First-principles data

Q: What does DFT (PBE) give for a 2D slab of SbNbSe4 (space group P2/m, no. 10) (1 layer)?
A: The vacuum work function is 5.28 eV.

Task: estimate the DFT (LDA) result for a sheet of PbGeCTe (space group R3m) (1 layer) (remark: doubtful).
Answer: vacuum work function 3.41 eV

Q: What does DFT (r2SCAN) give for the MoSi2-type Ti2Zn(001) surface (5.4 Å film)?
A: The vacuum work function is 4.03 eV.

Q: What does PBE+D3(BJ) give for a 2D slab of SnCuO2 (space group P4mm, no. 99) (1 layer)?
A: The vacuum work function is 5.06 eV.

Q: What does DFT (PBEsol) give for the VNbO4(100) surface (space group I-4m2, no. 119) (5.8 Å film)?
A: The vacuum work function is 3.98 eV.

Q: What does DFT (PBE) give for the (0001) surface of 4H-Ag (space group P63/mmc) (4.8 Å film)?
A: The vacuum work function is 4.58 eV.
Experiment gives Ag (fcc, Fm-3m) a work function of 4.3 eV.

Task: estimate the DFT (LDA) result for a thin film exposing the (001) face of InP (about 14 Å thick, with Al for the outermost In).
Answer: vacuum work function 5.07 eV

Task: estimate the DFT (r2SCAN) result for the C11b NbSi2(001) surface (16.3 Å film).
Answer: vacuum work function 4.20 eV
In experiments on NbSi2 (P6222), the work function is 4.19 eV (298 K).

Task: estimate the DFT (PBEsol) result for the CuZn(11-20) surface (space group R-3m, no. 166) (7.9 Å film).
Answer: vacuum work function 4.21 eV

Q: What does DFT (PBEsol) give for the CoCuAl(110) surface (space group F-43m, no. 216) (9.7 Å film)?
A: The vacuum work function is 4.62 eV.

Task: estimate the DFT (PBEsol) result for the TiWAgCu2(110) surface (space group I4mm, no. 107) (5.7 Å film).
Answer: vacuum work function 4.33 eV

Q: What does DFT (PBEsol) give for the (10-10) surface of WN (space group P63/mmc) (7.3 Å film)?
A: The vacuum work function is 4.91 eV.
In the lab, WN (phase not stated) shows a work function of 5 eV (capacitor top electrode material).

Q: What does DFT (PBE) give for the Li2RhGa(110) surface (space group F-43m, no. 216) (6.3 Å film)?
A: The vacuum work function is 3.69 eV.

Task: estimate the r2SCAN+D4 result for the pyrite-type AuSb2(001) surface (10.2 Å film).
Answer: vacuum work function 4.39 eV

Q: What does DFT (r2SCAN) give for the Ni3Fe(100) surface (space group I4/mmm, no. 139) (7.0 Å film)?
A: The vacuum work function is 4.69 eV.

Task: estimate the DFT (r2SCAN) result for the (010) surface of IrCu2Al3 (space group Cmmm) (12.5 Å film).
Answer: vacuum work function 4.86 eV